{"formula": "Sr2Bi2Cu2S4TeSe", "sg": "Amm2", "xc": "HSE06", "remark": "doubtful: it includes the strain energy of another functional's geometry", "ΔE_mix vs. Cmcm SrBiCuS2Se and Cmcm SrBiCuS2Te [meV atom⁻¹]": 5.261}